Computed values

DFT (r2SCAN) run on interstitial Ca in amorphous SiO2, charge +1, mean over cells' lowest sites (remark: this method missed its lab check; a learned potential made the glass) finished: first-neighbour distance of the Ca atom = 2.12 Å
DFT (r2SCAN) run on one excess Ca atom in hydrogenated a-SiN at 20 at.% H, charge +2, mean over cells' lowest sites (remark: this method missed its lab check; the glass is a bond-switching model; the guest binds to a flaw of the glass in some cells) finished: first-neighbour distance of the Ca atom = 2.43 Å
DFT (r2SCAN) run on interstitial Ca atom in sp²-bonded a-BN, charge +2, mean over cells' lowest sites (remark: this method missed its lab check; the glass is a bond-switching model) finished: first-neighbour distance of the Ca atom = 2.36 Å
DFT (r2SCAN) run on single Ca impurity in carbon-doped silicon oxide (SiCOH) with 25% CH2 bridging, charge +1, mean over cells' lowest sites (remark: this method missed its lab check; the glass is a bond-switching model) finished: first-neighbour distance of the Ca atom = 2.42 Å
DFT (r2SCAN) run on one Ca atom incorporated in the a-SiC:H network with 42% H, charge 0, mean over cells' lowest sites (remark: this method missed its lab check; the glass is a bond-switching model) finished: first-neighbour distance of the Ca atom = 2.25 Å